Computed values

Compound; Symmetry; Functional; Remark; Energy of mixing from InSe and GaSe in the I4/mcm structure [meV/atom]
tetragonal ordered In0.5Ga0.5Se; P4/nbm; PET-OMat-S (machine-learned potential); doubtful: the cell and its end members may not have kept one structure; 14.66